| crystal | symmetry | system | method | remark | result |
|---|---|---|---|---|---|
| L10 CoPt | P4/mmm | Cr-for-Pt substitution, 25% Cr substitution | PBEsol+DMFT | - | largest screened d-shell local moment in the paramagnetic phase 3.715 Bohr magnetons; largest instantaneous d-shell magnetic moment 3.927 Bohr magnetons |
| tetragonal AgZn2Ga | P4/mmm | Al-for-Zn substitution, 1/16 substitution | BEEF-vdW | doubtful: the k-mesh, or the interpolation on it, may be too coarse | density of states N(E) averaged over approximately EF ± 0.4 eV 0.287 states/eV per atom |
| tetragonal ZnV2O4 | - | Mg-for-vanadium substitution, 1/8 substitution | PBEsol+DMFT | - | largest screened d-shell local moment in the paramagnetic phase 1.909 Bohr magnetons; largest instantaneous d-shell magnetic moment 2.176 Bohr magnetons |
| Sc3GaN4 | P-43m | - | DFT-r2SCAN | - | optical transition energy (median) 6.143 eV; enthalpy of mixing ΔH_mix from the F-43m end members ScN and GaN 67.29 meV atom⁻¹ |
| Zn7Se6Te | Imm2 | neutral Cu interstitial, 28-atom cell, from the pure elements | DFT-r2SCAN | - | E_f 2.70 eV |
| hexagonal Zr5Sb3As | P6_3/mcm | Bi-for-Sb substitution, 1/12 substitution | DFT-r2SCAN | - | length of lattice vector a 8.651 Å; length of lattice vector c 5.947 Å; ⟨dNN⟩ (dopant site, 13-fold coordination) 3.250 Å; lattice volume change on a per-atom basis 0.455 % |
| MgBeHg4S6 | Cm | - | TPSS | - | average volume per atom 23.6 Å³/atom |
| rhombohedral ordered In0.5Ga0.5Se | R3m | Al-for-Ga substitution (site 1 of 2), 1/8 substitution | r2SCAN+rVV10 | doubtful: it includes the strain energy of another functional's geometry | substitution energy E_sub -0.36 eV |
| B2CS | I-42d | (110) surface, 7.3 Å film | DFT-PBEsol | - | calculated electronic band gap 0.60 eV |
| monoclinic ScZr2Au6 | C2/m | neutral Zr antisite on the Au site (next to 5 Au, 1 Sc and 4 Zr), pure-element reservoirs, 27-atom supercell | DFT-HSE06 | doubtful: it includes the strain energy of another functional's geometry | E_f 1.64 eV |
| trigonal Nb2W2CN3 | P3m1 | Bi-for-W substitution (site 1 of 4), 25% Bi substitution | PBEsol+DMFT | - | largest screened d-shell local moment in the paramagnetic phase 0.051 Bohr magnetons; largest instantaneous d-shell magnetic moment 1.628 Bohr magnetons |
| monoclinic PtSeTe | C2/m | - | DFT-HSE06 | - | density of states N(E) averaged over approximately EF ± 0.4 eV 0.256 states/eV per atom |
| dehydroxylated pyrophyllite (Al2Si4O11) | - | 2D slab, layer count 1 | r2SCAN+rVV10 | - | calculated minimum direct energy gap 5.073 eV |
| rhombohedral IGZO (InGaZnO4) | R3m | Ir-for-Ga substitution, 1/4 substitution | HLE16 | - | calculated HOMO-LUMO energy gap ΔEHL 0.748 eV |
| CaMg2MnSe4 | Fmmm | neutral Mg vacancy, 32-atom cell, from the pure elements | MS0 | doubtful: it includes the strain energy of another functional's geometry | E_f 2.75 eV |
| cubic MgScPtCu | F-43m | neutral Pt monovacancy, pure-element reservoirs, 32-atom supercell | DFT-HSE06 | doubtful: it includes the strain energy of another functional's geometry | E_f 3.04 eV |